Crystal & Case & Functional & Remark & Energy relative to the polar form [meV per 8-atom cell] \\
\hline
monolayer of NbOI$_{2}$-type NbOFCl (Cl and F on alternate bridges, with the metals paired across Cl) & in a form with the cell's two metals shifted opposite ways, on its own relaxed lattice & r2SCAN+rVV10 & not checked against measurements & -18.07 \\